## 2H-chromium disulfide
r2SCAN+rVV10 results
mean electron effective mass: 3.90 electron masses

## BeSe4Zn3 (P-43m)
r²SCAN results
mean electron effective mass: 0.17 electron masses

## AsFO2Pb (Cmcm)
r²SCAN results
mean electron effective mass: 0.52 electron masses

## Sr3La2UN6 (C2/m)
r²SCAN results
mean electron effective mass: 2.30 electron masses

## C16H19BrN2O2 (P21)
r2SCAN+rVV10 results
mean electron effective mass: 4.90 electron masses

## Cl6RbTa (R-3m)
r2SCAN+rVV10 results
mean electron effective mass: 2.20 electron masses

## zinc metagermanate (Pmma)
r²SCAN results
mean electron effective mass: 0.32 electron masses

## Sc2Se4Sr (Pnma)
r2SCAN+rVV10 results
mean electron effective mass: 0.64 electron masses

## Ba3CaO6Pd (R-3c)
r²SCAN results
mean electron effective mass: 5.50 electron masses

## Cl2NaTl (R-3m)
r2SCAN+rVV10 results
mean electron effective mass: 0.61 electron masses

## Na3Ag(NO3)4 (R32)
r²SCAN results
mean electron effective mass: 2.00 electron masses

## BrClSn (Pnma)
r2SCAN+rVV10 results
mean electron effective mass: 0.66 electron masses